According to SOGGA, CaMgScIn [F-43m] has an average DOS within approximately ±0.4 eV of the Fermi level of 0.702 states/eV per atom.
At the r2SCAN+SOC level, Au3SnBiSb [Cmcm] shows an average DOS within approximately ±0.4 eV of the Fermi level of 0.409 states/eV per atom.
According to DFT (PBEsol), Pd3Ni3GeSi5 [P4mm] has an average DOS within approximately ±0.4 eV of the Fermi level of 0.307 states/eV per atom.
According to HSE06+D3(BJ), TaV3Te8 [P-6m2] has an average DOS within approximately ±0.4 eV of the Fermi level of 0.306 states/eV per atom, a near-EF spin polarization of 22.76 % and a maximum local spin moment of 1.705 μB.
According to mTASK, Pt5Al3 [Pbam] has an average DOS within approximately ±0.4 eV of the Fermi level of 0.254 states/eV per atom.
At the DFT (PBEsol) level, Zr2TiPt9 [P-3m1] shows an average DOS within approximately ±0.4 eV of the Fermi level of 0.463 states/eV per atom and an alloy formation enthalpy from the Pm-3m parent compounds TiPt3 and ZrPt3 of 8.402 meV atom⁻¹.
According to DFT (PBEsol), ordered Ge2.5Si4.5C [Pmm2] has an average DOS within approximately ±0.4 eV of the Fermi level of 0.063 states/eV per atom.
At the AM05 level, neutral C at an interstitial site (C_i) in Ca6NbO8 [I4/mmm] (30-atom cell) shows an average DOS within approximately ±0.4 eV of the Fermi level of 0.007 states/eV per atom.
At the HSE06 hybrid DFT level, Zr3NbAl12 [P4mm] shows an average DOS within approximately ±0.4 eV of the Fermi level of 0.234 states/eV per atom.
At the DFT (PBEsol) level, ordered Sr0.25Ca0.75Pt2 [Cm] shows an average DOS within approximately ±0.4 eV of the Fermi level of 0.572 states/eV per atom.
At the DFT (PBEsol) level, TaTi3Ru2Rh2Co4Al4 [Fmm2] shows an average DOS within approximately ±0.4 eV of the Fermi level of 0.685 states/eV per atom and an alloy formation enthalpy from the P-4m2 parent compounds Ti2RuRhCo2Al2 and Ta2RuRhCo2Al2 of 0.340 meV atom⁻¹.
At the HSE06 hybrid DFT level, Sn substituting for Al in YScPt4Al2 [P-6m2] (1 in 8) shows an average DOS within approximately ±0.4 eV of the Fermi level of 0.423 states/eV per atom.
According to r2SCAN meta-GGA, Ca2Cu4Ga3Si [P-4m2] has an average DOS within approximately ±0.4 eV of the Fermi level of 0.378 states/eV per atom.
According to MN12-SX, dipalladium silicide [P31m] has an average DOS within approximately ±0.4 eV of the Fermi level of 0.150 states/eV per atom.
At the DFT (PBEsol) level, Pd9ZnBi2 [P4/mmm] shows an average DOS within approximately ±0.4 eV of the Fermi level of 0.485 states/eV per atom, a Hill-averaged shear modulus GH of 52.19 GPa, a Hill-averaged Young's modulus of 141.6 GPa, an elastic modulus C11 of 214.7 GPa, an elastic modulus C12 of 140.5 GPa and an elastic modulus C13 of 140.4 GPa.
At the HSEsol level, Ba4Au3Al [Pmm2] shows an average DOS within approximately ±0.4 eV of the Fermi level of 0.634 states/eV per atom.
According to r2SCAN+D3(BJ), Ti6Al2PN [C2/m] has an average DOS within approximately ±0.4 eV of the Fermi level of 0.618 states/eV per atom.
At the r2SCAN+D3(BJ) level, neutral He at an interstitial site (He_i) in Ba5LaO6 [C2/m] (36-atom cell) shows an average DOS within approximately ±0.4 eV of the Fermi level of 0.192 states/eV per atom.
At the LAK level, neutral H at an interstitial site (H_i) in HfTaC2 [R-3m] (28-atom cell) shows an average DOS within approximately ±0.4 eV of the Fermi level of 0.241 states/eV per atom.
At the DFT (PBEsol) level, Ca substituting for Ba (Ca_Ba) in BaNb4O6 [P4/mmm] (1 in 4) shows an average DOS within approximately ±0.4 eV of the Fermi level of 0.270 states/eV per atom.
At the DFT (PBEsol) level, a neutral Y antisite on the Ru site (Y_Ru) in YRu2Ga2C [P4/mmm] (24-atom cell) shows an average DOS within approximately ±0.4 eV of the Fermi level of 0.485 states/eV per atom.
According to HSE06 hybrid DFT, a neutral Sc antisite on the Zn site (Sc_Zn) (site 4 of 4) in Mg3ScZn8 [P3m1] (36-atom cell) has an average DOS within approximately ±0.4 eV of the Fermi level of 0.305 states/eV per atom.
According to DFT-LDA, a neutral Ti interstitial in Ti10Ga3As3 [P-62m] (48-atom cell) has an average DOS within approximately ±0.4 eV of the Fermi level of 0.826 states/eV per atom.
According to r2SCAN-L, a neutral Ir vacancy in IrRh2NiAl4 [R-3m] (32-atom cell) has an average DOS within approximately ±0.4 eV of the Fermi level of 0.421 states/eV per atom.